With r2SCAN+rVV10, we obtain for a surface Zr atom (bonded to 6 O, and to Cl of the adsorbate; 1.7 Å below the adsorbate-free surface's top heavy atom; one of 2 alike) beside intact adsorbed Si(nPr)Cl3 on hydroxylated monoclinic ZrO₂(1̄11) surface (4.5 bridging OH/nm²) (0.75 nm⁻² coverage) (remark: partly dissociated, with a bond stretched by over 18%; at best metastable, as a reacted form is lower; a bond of the surface opens) a shortest bond length Zr-O of 2.00 Å, a longest bond length Zr-O of 2.29 Å and a bond length Zr-Cl (to the adsorbate) of 2.67 Å.